Simulation summary

Q: What does r2SCAN give for ScMg5 [C2/m]?
A: The N(E_F) is 0.52 per eV per atom.

Q: What does r2SCAN give for CaAu5Zn [I-4m2, #119]?
A: The N(E_F) is 0.30 per eV per atom.

Task: estimate the r2SCAN result for Mg3Cu5 [P4/mmm, #123].
Answer: N(E_F) 0.29 per eV per atom

Task: estimate the r2SCAN result for La4CuIn12 [Im-3m, #229].
Answer: N(E_F) 0.42 per eV per atom

Task: estimate the r2SCAN result for Cu3Ag [P21/m, #11].
Answer: N(E_F) 0.29 per eV per atom

Q: What does r2SCAN+rVV10 give for Ta3Pd3Te14 [P21/m, #11]?
A: The N(E_F) is 0.34 per eV per atom.

Q: What does r2SCAN give for Sr3Pd3Zn2 [Cmcm, #63]?
A: The N(E_F) is 0.40 per eV per atom.

Q: What does r2SCAN give for Cu5Au6Zn [Immm]?
A: The N(E_F) is 0.28 per eV per atom.